Simulation summary

formula  symmetry  case  theory  result
Cs2PbCl2At2  I4/mmm, No. 139  -1% uniaxial strain along [110]  r2SCAN  wavenumber of the lowest-lying optical phonon at the Brillouin zone centre (negative if imaginary) 21.57 cm^-1; one-third of the trace of the high-frequency dielectric tensor 3.682; n∞ (orientational average) 1.919
Ti6HfSiC4  P-6m2, No. 187  on the lattice of Ti6AlSiC4  vdW-DF2  density of states within about 0.4 eV of the Fermi energy 0.490 states/eV per atom
V2Ir3In  P4/mmm, No. 123  -  PBEsol  elastic stiffness coefficient c33 365.5 GPa; elastic stiffness coefficient c44 99.49 GPa; VRH Poisson's ratio 0.314; polycrystalline longitudinal elastic wave velocity vl 5.071 km/s; transverse wave speed cT in a polycrystalline solid 2.639 km/s; ΘD (elastic) 360.6 K
Y2ScCu3O6  C2/m, No. 12  -  B1WC  computed VBM–CBM gap 3.8 eV